Calculated properties

defect stannite ZnIn2Se4 in I-42m, (101) surface, 10.5 Å film by PBE+D3 (remark: doubtful: it includes the strain energy of another functional's geometry) -> surface formation energy 0.60 J/m2
theta-TaN in P6̄m2, #187, (112̄0) slab, 5.9-Å-thick slab by PBE -> work function Φ 4.41 eV; vs observed: TaN (phase not stated): work function = 4.3 eV (film, approximate, gate metal)
SiGe in C2/c, (001) surface, 7.2 Å film, hydrogen-capped by r2SCAN+rVV10 -> EA 3.51 eV
hexagonal ReB2 in P63/mmc, Se substituting for B, 1 in 16 by TPSS (remark: doubtful: it includes the strain energy of another functional's geometry) -> substitutional energy 5.21 eV
W₂Se₃Te in P3m1, #156, neutral H at an interstitial site, 24-atom simulation cell, with respect to the elemental phases by SCAN (remark: doubtful: it includes the strain energy of another functional's geometry) -> E_f 1.30 eV
MnCoPtNi, (110)-oriented slab, about 8 Å thick, orientation given in the ordered crystal's axes, with iron in place of the outermost manganese by PBEsol -> work function Φ 5.18 eV
InAlO₃ in R3c, #161 by PBEsol+D3 -> electron band mass 0.28 m₀
orthorhombic CrB, (001) slab, 7.3-Å-thick slab by MACE-MPA-0 (machine-learned potential) -> surface formation energy 3.59 J/m2
Cs₄ZnHgCl₈ in Pm, #6 by vdW-DF-cx (remark: doubtful: it includes the strain energy of another functional's geometry) -> mixing energy relative to Cs₂HgCl₄ and Cs₂ZnCl₄ in the P21 structure 0.182 meV/atom
Sm in R3̄m, #166 by PBE -> a 3.801 Å, c-axis length 27.65 Å, D_calc 6.497 g/cm^3, mean distance to the closest neighbouring atom 3.774 Å, min. internuclear distance 3.772 Å; vs observed: a = 3.62, c = 26.249 Å (rhombohedral, Sm type, hexagonal axes), density = 7.52 g/cm³ (rhombohedral, 298 K)
InGa₂P₃ in I4̄m2, #119, neutral P antisite on the Ga site, 30-atom simulation cell, with respect to the elemental phases by PBEsol -> E_f 2.62 eV
YScInN3, (010) film, about 7 Å thick (on the ordered crystal's own axes), with Lu for the outermost Y by PBE -> EA 2.87 eV
NaMgAs in P4/nmm, #129, (100) slab, 10.9-Å-thick slab by rev-vdW-DF2 (remark: doubtful: it includes the strain energy of another functional's geometry) -> surface formation energy 0.70 J/m2
MnSbS₃ in R3̄, #148, neutral S vacancy defect, 30-atom supercell by rVV10 -> average nearest-neighbor outward relaxation at the defect site -0.058 Å, largest displacement of a host atom 0.397 Å
B-type Sc₂O₃ in C2/m, #12, neutral Sc vacancy defect (site 3 of 3), 45-atom supercell by PBE -> average nearest-neighbor outward relaxation at the defect site 0.177 Å, largest displacement of a host atom 0.302 Å
NaMoO2 in R-3m, (11-20) surface, 7.1 Å film by RPBE -> work function Φ 1.96 eV
ScGaN2 in P3m1, (11-20) surface, 8.4 Å film by LDA -> EA 2.86 eV
PtNiSi in P3m1, #156, (112̄0) slab, 7.8-Å-thick slab by RPBE -> N(E) within ~0.2 eV of EF 0.567 states/eV per atom
GaAlO₃ in R3̄, #148, Zn incorporated on the Al sublattice, 7.14% Zn doping by r2SCAN+D3(BJ) -> total magnetic moment per cell 1 μ_B, maximum atom-resolved spin moment 0.146 μ_B
Ge₂SbGaTe₅ in P3m1, #156, Pb incorporated on the Sb sublattice, on 1 of 4 sublattice sites by rev-vdW-DF2 -> substitutional energy -0.26 eV
Sr₂LaRuO₆ in R3̄, #148 by PBEsol -> volume 14.5 Å³/atom
β-KBiS₂ by PET-OMat-S (machine-learned potential) -> ΔHf -0.80 eV per atom
BP, (110)-oriented slab, thickness ≈ 10 Å, N substituted for the outermost P by PBEsol -> EA 4.26 eV
ZrSnSe₂S₂ in P2/m, #10, ultrathin sheet, number of layers: 1 by PBE+D3(BJ) -> ΔHf -0.82 eV per atom
Cs₂HgO₂ in I4/mmm, #139, (110) slab, 6.4-Å-thick slab by HSE06@PBE -> EA 1.19 eV
In in I4/mmm, (100) surface, 6.7 Å film by LDA (remark: doubtful: it includes the strain energy of another functional's geometry) -> surface formation energy 0.56 J/m2; vs observed: In (I4/mmm): mean surface energy = 0.63 J/m² (generally measured just below melting point)
Mg₂TiGeO₆ in R3, #146, neutral Mg vacancy defect (site 2 of 2), 40-atom simulation cell, with respect to the elemental phases by optB86b-vdW (remark: doubtful: it includes the strain energy of another functional's geometry) -> E_f 9.10 eV
SnSi₄Ge₄C in Cm, #8 by PBE -> N(E) within ~0.4 eV of EF 0.096 states/eV per atom, mixing energy relative to SnSi₄Ge₅ and SnSi₄C₅ in the Cm structure 161.6 meV/atom
Ge₂N₂O in Cmc2₁, #36, (010) slab, 8.8-Å-thick slab by PBEsol -> ionisation energy 6.50 eV
Cd₈Se₅Te₃ in Cm, #8 by PBEsol -> a 29.80 Å, cell parameter along the b axis 4.412 Å, c-axis length 7.630 Å
PtS₂ in P3̄m1, #164, ultrathin sheet, number of layers: 1 by LDA (remark: doubtful) -> orientationally averaged effective hole mass (harmonic average) 0.732 m₀
MgAu2PbSn2 in R3m by PBEsol -> a 4.599 Å, c-axis length 23.84 Å